Within DFT-r2SCAN, As at the P position (4-fold site) in tetragonal CuP2U in I4/mmm (25% As) is found to have an electronic density of states near the Fermi level (within about 0.4 eV) of 0.683 states/eV per atom, a spin polarization near the Fermi level of 65.81 %, a net spin magnetic moment per cell of 4.047 μB and a maximum spin magnetic moment on a single atom of 2.003 μB.
A neutral Y-site vacancy in cubic RuYZn4 in F-43m (24-atom cell) was studied in DFT (LDA), where its electronic density of states near the Fermi level (within about 0.4 eV) equals 0.756 states/eV per atom.
The (001) face of orthorhombic CrLaS3 in Pnma (6.5 Å film) was studied in PBEsol+SOC, where its conduction band minimum below the vacuum level equals 3.93 eV.
The (11-20) face of rhombohedral GaHf2N in R3m (9.5 Å film) was studied in r²SCAN+D3(BJ)-ATM, where its electronic density of states near the Fermi level (within about 0.2 eV) equals 0.490 states/eV per atom.
Within DFT-HSE06, Sn at the Ga position in rhombohedral Cu2GaY4Zn in R-3m (1 in 4) is found to have an electronic density of states near the Fermi level (within about 0.4 eV) of 0.537 states/eV per atom.
Within DFT (LDA), Ge at the P position (site 2 of 4) in a sheet of SiP2 (silicon diphosphide) (1 in 32) is found to have a net spin magnetic moment per cell of 0.995 μB and a maximum spin magnetic moment on a single atom of 0.299 μB.
tetragonal Sr2SiO4 (distrontium silicate) in I4/mmm was studied in N12 (remark: doubtful), where its orientationally averaged effective hole mass (harmonic average) equals 1.220 m0.
A neutral Si-on-Ge antisite (site 2 of 2) in monoclinic Ge2N8Si3Zr in Cc (28-atom cell) was studied in DFT-HSE06, where its computed maximum bandgap in the neighbourhood of the Fermi energy equals 4.447 eV and its computed energy separation between the highest filled and lowest empty states equals 4.447 eV.
Ba3SrSn2O8 in Amm2 was studied in DFT-PBEsol, where its m_e* equals 0.37 m0.
The (100) face of monoclinic Pd4PtTa2 in C2/m (4.4 Å film) was studied in SOGGA (remark: doubtful), where its electronic density of states near the Fermi level (within about 0.2 eV) equals 0.650 states/eV per atom.
Within DFT-PBEsol, Nb at the Ti position in tetragonal InPd6Ti in P4/mmm (1 in 4) is found to have a substitutional energy of 0.55 eV.
Mn at the Cr position in tetragonal Cr2PdTe4 in I4_1/amd (1 in 8) was studied in DFT-HSE06, where its electronic density of states near the Fermi level (within about 0.4 eV) equals 0.384 states/eV per atom, its spin polarization near the Fermi level equals -16.14 %, its net spin magnetic moment per cell equals 22.91 μB and its maximum spin magnetic moment on a single atom equals 4.201 μB.
A sheet of Bi2OS2 in C2/m (2 layers) was studied in r²SCAN+rVV10, where its conduction band minimum below the vacuum level equals 3.46 eV.
Within WC, cubic SrSiO3 (strontium metasilicate) in Pm-3m is found to have a computed energy band gap of 2.78 eV.
Within r²SCAN+D3(BJ)-ATM, the (100) face of tetragonal GaScTa in P4/nmm (9.7 Å film) is found to have an electronic density of states near the Fermi level (within about 0.2 eV) of 0.823 states/eV per atom.
Within DFT-PBEsol, a (11-20) slab of C2TiV (about 7 Å thick (on the ordered crystal's own axes), with Cr for the outermost V) is found to have a vacuum work function of 4.02 eV.